DFT results

We ran r2SCAN meta-GGA on 99Ru Mössbauer spectroscopy of Ta2Ru6C (Fm-3m) and found that its isomer shift against Ru metal (Ru) is -0.07 mm/s, its quadrupole coupling (Ru) is -0.31 mm/s, its field gradient Vzz (Ru) is -4.01 ×10²¹ V/m² and its field gradient's asymmetry (Ru) is 0.00.
When ordered In0.25Ga0.25Al0.5Cl2 (P-3m1) is calculated with r2SCAN+rVV10, the electrons per atom (filled shells, Al 3p) is 1.4, the electrons per atom (filled shells, Cl 3p) is 5.5 and the band centre from the valence band top (filled shells, Cl 3p) is -2.32 eV.
When ordered Mg1.5Zn0.5Cu (P4/mmm) is calculated with r2SCAN meta-GGA, the mean Bader basin volume (Mg) is 6.0 Å³, the mean Bader basin volume (Cu) is 25.2 Å³ and the mean Bader basin volume (Zn) is 26.7 Å³.
We ran r2SCAN meta-GGA on Hf4AuC3 (P63/mmc) and found that its shear modulus is 100 GPa, its Young's modulus is 257 GPa, its Poisson ratio is 0.28, its density is 13.6 g/cm³, its hydrostatic bulk modulus is 193 GPa and its universal anisotropy index is 0.59.
When Cs2Fe(CO3)2 (C2/m) is calculated with r2SCAN+U, the formation energy is -1.75 eV per atom.
We ran r2SCAN meta-GGA on La3CoZn2 (Pnma) and found that its volume is 26.0 Å³ per atom.
We ran r2SCAN+rVV10 on C15H11Cl2NO4 (P-1) and found that its distance to the next valence band is 0.15 eV.
We ran r2SCAN meta-GGA on Na3Th2PuN6 (C2/m) and found that its mean Bader basin volume (Na) is 9.3 Å³, its mean Bader basin volume (Th) is 19.9 Å³, its mean Bader basin volume (Pu) is 14.5 Å³ and its mean Bader basin volume (N) is 18.1 Å³.